{"compound": "CaMn₂Co₅", "space_group": "No. 164", "method": "r2SCAN", "remark": "the magnetic order is undecided", "net magnetic moment μ [μB/atom]": 0.00}
{"compound": "CeMgScN₃", "space_group": "No. 44", "method": "r2SCAN", "net magnetic moment μ [μB/atom]": 0.00}
{"compound": "Mn₄As₃", "space_group": "No. 12", "method": "r2SCAN", "remark": "the magnetic order is undecided", "net magnetic moment μ [μB/atom]": 0.60}
{"compound": "Si3BC3S", "space_group": "P-3m1", "method": "r2SCAN+rVV10", "net magnetic moment μ [μB/atom]": 0.00}
{"compound": "Zn2GeN2", "space_group": "I41/amd", "method": "r2SCAN", "net magnetic moment μ [μB/atom]": 0.00}
{"compound": "Y₂NiSiO₆", "space_group": "No. 4", "method": "HSE06", "net magnetic moment μ [μB/atom]": 0.00}
{"compound": "YNiNbO₅", "space_group": "No. 2", "method": "r2SCAN+U", "net magnetic moment μ [μB/atom]": 0.00}
{"compound": "MnPd₂Zn", "space_group": "No. 51", "method": "r2SCAN", "net magnetic moment μ [μB/atom]": 0.00}
{"compound": "Be3Bi2P4", "space_group": "P21212", "method": "r2SCAN+rVV10", "net magnetic moment μ [μB/atom]": 0.00}
{"compound": "Cd₃Cr₈GeS₁₆", "space_group": "No. 115", "method": "r2SCAN", "net magnetic moment μ [μB/atom]": 0.86}
{"compound": "Y₄Zn₃In", "space_group": "No. 166", "method": "r2SCAN", "net magnetic moment μ [μB/atom]": 0.00}
{"compound": "IrZn4C3", "space_group": "R-3m", "method": "r2SCAN", "net magnetic moment μ [μB/atom]": 0.00}
{"compound": "Sc₂RhO₅", "space_group": "No. 15", "method": "r2SCAN", "remark": "the magnetic order is undecided", "net magnetic moment μ [μB/atom]": 0.12}
{"compound": "ScNb₂Pd", "space_group": "No. 129", "method": "r2SCAN", "net magnetic moment μ [μB/atom]": 0.01}
{"compound": "Cu₃Ga₂P₄", "space_group": "No. 187", "method": "r2SCAN+rVV10", "net magnetic moment μ [μB/atom]": 0.00}
{"compound": "ZrAs₂O₅", "space_group": "No. 2", "method": "r2SCAN+rVV10", "net magnetic moment μ [μB/atom]": 0.00}
{"compound": "Bi2IrSe5", "space_group": "P-1", "method": "HSE06+D3", "net magnetic moment μ [μB/atom]": 0.00}
{"compound": "LiMgCr₆GaC₃", "space_group": "No. 10", "method": "r2SCAN", "net magnetic moment μ [μB/atom]": 0.00}
{"compound": "CoPd₂O₂", "space_group": "No. 164", "method": "r2SCAN", "net magnetic moment μ [μB/atom]": 0.29}
{"compound": "La₂WO₅", "space_group": "No. 83", "method": "r2SCAN", "net magnetic moment μ [μB/atom]": 0.00}
{"compound": "YVO₄ (yttrium orthovanadate)", "space_group": "No. 36", "method": "r2SCAN", "net magnetic moment μ [μB/atom]": 0.00}
{"compound": "Sr₂MnS₃", "space_group": "No. 31", "method": "r2SCAN", "net magnetic moment μ [μB/atom]": 0.00}
{"compound": "Cu₄SiO₆", "space_group": "No. 122", "method": "r2SCAN+U", "net magnetic moment μ [μB/atom]": 0.00}
{"compound": "BeSiSb2", "space_group": "I-42d", "method": "r2SCAN+rVV10", "net magnetic moment μ [μB/atom]": 0.00}